First-principles data

HSE predicts that boron-doped tetragonal HfO2 (space group P42/nmc) with B on 6.25% of its cation sites and compensating vacancies on 1.56% of its O sites (stress-free, Hf30B2O63 SQS supercell, one configuration) (remark: not checked against measurements; the tetragonal cell is distorted, and is tetragonal only on average) has a calculated VBM–CBM gap (counting any defect levels) of 5.94 eV.